First-principles data

tetragonal Au2 Mg1 Y1 [P4/mmm], (110) surface plane, 9.6 Å slab by HSE12s (remark: doubtful: it includes the strain energy of another functional's geometry) → surface formation energy 0.9 J/m²
tetragonal Ca1 Ga3 Zn1 [I4mm], (100) surface plane, 6.2 Å slab by HSE06 (remark: doubtful: it includes the strain energy of another functional's geometry) → surface formation energy 0.9 J/m²
tetragonal Au3 Ga1 Mg4 [P4/mmm], (110) surface plane, 4.6 Å slab by LDA (remark: doubtful: it includes the strain energy of another functional's geometry) → surface formation energy 1.2 J/m²
orthorhombic Ca1 La2 Pd1 [Pnma], (110) surface plane, 9.0 Å slab by PET-OMAD-S (machine-learned potential) → surface formation energy 0.9 J/m²
Zr2Ga [P63/mmc], (11-20) surface, 9.6 Å film by HSE12s (remark: doubtful: it includes the strain energy of another functional's geometry) → surface formation energy 1.8 J/m²
tetragonal Al1 Mg3 Sc4 [P4/mmm], (110) surface plane, 4.9 Å slab by r2SCAN → surface formation energy 1.2 J/m²
orthorhombic Ir1 Pt1 Si2 Zr2 [Pmn21], (100) surface plane, 7.8 Å slab by MACE-MPA-0 (machine-learned potential) → surface formation energy 2.2 J/m²
tetragonal ordered TiTa0.5Nb0.5C2 [P4mm], (110) surface plane, 8.8 Å slab by r2SCAN → surface formation energy 1.6 J/m²
rhombohedral Mg3 Rh4 Ti1 [R-3m], (10-10) surface plane, 6.3 Å slab by r2SCAN → surface formation energy 2.1 J/m²
Rh5Ge2Si [Pbam], (100) surface, 10.7 Å film by HISS (remark: doubtful: it includes the strain energy of another functional's geometry) → surface formation energy 1.9 J/m²
In5N2PAs2 [Imm2], (100) surface, 5.9 Å film by r2SCAN → surface formation energy 0.7 J/m²
CaBe2Ge2-type ThCo2P2, (100) surface plane, 6.0 Å slab by HSE06 (remark: doubtful: it includes the strain energy of another functional's geometry) → surface formation energy 1.6 J/m²
tetragonal Au2 Ir1 Mg3 [P4/mmm], (110) surface plane, 13.4 Å slab by LDA (remark: doubtful: it includes the strain energy of another functional's geometry) → surface formation energy 1.4 J/m²
rhombohedral Ga2 Mg1 Pt2 Zn2 [R-3m], (11-20) surface plane, 8.6 Å slab by r2SCAN+D3(BJ)-ATM (remark: doubtful: it includes the strain energy of another functional's geometry) → surface formation energy 1.3 J/m²
orthorhombic Al1 Ru3 Sc2 [Cmmm], (100) surface plane, 6.5 Å slab by r2SCAN → surface formation energy 2.2 J/m²
tetragonal As2 Ni7 Ta1 [I4/mmm], (100) surface plane, 7.3 Å slab by MACE-MPA-0 (machine-learned potential) → surface formation energy 1.7 J/m²
orthorhombic Cd1 Sb2 Sr2 [Cmc21], (010) surface plane, 8.8 Å slab by MS0 (remark: doubtful: it includes the strain energy of another functional's geometry) → surface formation energy 0.6 J/m²
hexagonal aluminum diboride (AlB2) [P6/mmm], (10-11) surface plane, 14.2 Å slab by PBEsol → surface formation energy 1.7 J/m²
Y2ZnSn [P21/m], (010) surface, 6.3 Å film by BEEF-vdW (remark: doubtful: it includes the strain energy of another functional's geometry) → surface formation energy 1.0 J/m²
orthorhombic Cu2 La2 O5 [Pbam], (010) surface plane, 20.8 Å slab by PBEsol → surface formation energy 0.6 J/m²
AuSn2 [C2/c], (001) surface, 4.3 Å film by HISS (remark: doubtful: it includes the strain energy of another functional's geometry) → surface formation energy 0.6 J/m²
hexagonal As1 Cr1 Rh1 [P-62m], (10-10) surface plane, 16.6 Å slab by PBEsol (remark: not the ground state) → surface formation energy 1.6 J/m²
tetragonal Cr1 Hf2 Si2 [P4/mbm], (100) surface plane, 9.6 Å slab by HSE06 (remark: doubtful: it includes the strain energy of another functional's geometry) → surface formation energy 1.7 J/m²
monoclinic Ba1 N3 W1 [C2/m], (010) surface plane, 3.9 Å slab by r2SCAN → surface formation energy 0.8 J/m²